DFT-PBEsol run on OH-covered monoclinic HfO₂(-111) (2.3 terminal OH nm⁻², 2.3 bridging OH nm⁻²), band of the Hf-O stretch of OH bonded to two Hf (the lower in wavenumber of 2 such; one mode per cell) at the reacting site before the step O-HfCl3* + H2O → O-HfCl2(OH)* + HCl (earlier: HfCl4 binds at O-H and loses Cl as HCl), 1.3 nm² supercell (remark: not checked against measurements; less sure, as it couples to atoms that were held) finished: infrared intensity per cell for polarization perpendicular to the surface = 1.9 km/mol
r2SCAN with HSE06 band edges run on rhombohedral BTO, titanium-site vanadium, dopant-favourable growth limit, (Δμ_V, Δμ_Ti) = (-0.26, -2.14) eV with respect to the elements (remark: not checked against measurements) finished: formation energy (charge +1, Fermi level at VBM) = -2.17 eV, formation energy (charge 0, Fermi level at VBM) = 0.35 eV, formation energy (charge -1, Fermi level at VBM) = 3.14 eV, formation energy (charge -2, Fermi level at VBM) = 6.24 eV, formation energy with the Fermi level at midgap = -0.19 eV
ωB97M-V//ωB97X-D3(BJ) run on gas-phase oxidative addition Ir(EtCp)(CO) + CH3CH2I → Ir(C2H5)(EtCp)I(CO) finished: quantum tunnelling correction factor at 100 °C from the Eckart model for the singlet pathway's highest transition state = 1, quantum tunnelling correction factor at 200 °C from the Eckart model for the singlet pathway's highest transition state = 1, quantum tunnelling correction factor at 300 °C from the Eckart model for the singlet pathway's highest transition state = 1, quantum tunnelling correction factor at 400 °C from the Eckart model for the singlet pathway's highest transition state = 1
DD-PBE0 on HSE06 geometries run on cubic diamond (carbon), complex formed by boron at a substitutional site and magnesium at a substitutional site, charge 0, spin 1/2, about Cs symmetry, nucleus: C with 3 C at 1.48 to 1.50 Å and 1 Mg at 1.92 Å, with the most spin finished: isotropic ¹³C hyperfine coupling constant = 74.8 MHz, axial component b of the carbon-13 hyperfine tensor (A∥ = a + 2b) = 54.3 MHz, net unpaired spin inside the atomic Voronoi polyhedron = 0.446 electrons
rev-vdW-DF2 run on solid Mn2(C4H14NSi2)4 (C4H14NSi2 has SMILES C[SiH](C)[N-][SiH](C)C), P-1 phase, molecular solid, 1 formula unit in each primitive cell (remark: this method missed its lab check on differences between like compounds; melting and decomposition are ignored; this method overstates metal-organics' vapor pressures, on average over tenfold; the crystal's bond lengths may be wrong, to judge by measurements; a very soft mode may overstate the entropy and pressure; this functional's sublimation energies depend on the pseudopotentials) finished: decimal logarithm of the saturated vapour pressure in Pa at 25 °C = -8.5, decimal logarithm of the saturated vapour pressure in Pa at 150 °C = 0.0, decimal logarithm of the saturated vapour pressure in Pa at 200 °C = 2.2, decimal logarithm of the saturated vapour pressure in Pa at 250 °C = 3.9, T_sub at a vapor pressure of 1 Torr = 472 K
r2SCAN+rVV10 run on α-cristobalite SiO2(101) with 4.9 single silanols per nm², C atom (in a molecule with no bond to the surface; bonded to N and 3 C) of intact adsorbed tBuNHNH2, coverage 0.61 per nm² finished: d_C-N = 1.49 Å, C-C bond distance = 1.53 Å, z coordinate relative to the highest non-hydrogen atom of the slab without adsorbate = 3.0 Å
r2SCAN ΔSCF on r2SCAN+rVV10 geometries run on pristine InAs(110), surface As atom (bonded to 3 In, and to Mo of the adsorbate; 0.4 Å below the adsorbate-free surface's top heavy atom) beside the adsorbed product of the step MoO2Cl2 → MoO2Cl* + Cl*, surface concentration Γ = 0.64 nm⁻² (remark: its lab check passed, but had no case like this; the product may have lower forms) finished: binding energy offset of the arsenic 3d5/2 photoemission peak from the substrate's own peak = 0.56 eV, initial-state contribution to the substrate-referenced arsenic 3d5/2 binding-energy shift = 0.39 eV, final-state term of ΔE_B(As 3d5/2) relative to the substrate peak = 0.17 eV
r2SCAN+rVV10 run on rock salt GaN with Ca on 18.8% of the cation sites and compensating vacancies on 6.25% of the N sites, stress-free, one quasi-random Ga39Ca9N45 cell finished: effective coordination number of gallium = 4.4, average first-shell bond length of Ga = 2.030 Å, effective coordination number of calcium = 5.5, average first-shell bond length of Ca = 2.419 Å, effective coordination number of nitrogen = 4.2, average first-shell bond length of N = 2.051 Å